Computed values

NH2/NH-terminated amorphous Si3N4 (4.3 NH2/nm², 4.3 NH/nm²), reaction MoF6 → MoF5* + F* (opening one of the surface's Si-N bonds), 1.16 nm² periodic slab, gas held at 10 Pa by transition-state theory on rev-vdW-DF2//r2SCAN+rVV10 (remark: this method missed its lab check on sticking probabilities; its edge-sharing tetrahedra may be unusually reactive; one patch of a glass that a learned potential made; the slab has a lower form; with estimated vibrations) → Arrhenius activation energy of the reaction from the adsorbed state at 250 °C 0.48 eV, decadic logarithm of the rate coefficient in s⁻¹ for reaction out of the adsorbed state at 250 °C 8.4, log10 of the rate constant of the reverse reaction in s⁻¹ at 250 °C 1.1, log10 of the one-way (forward) rate per site in s⁻¹ at 250 °C, with no reverse reaction 2.9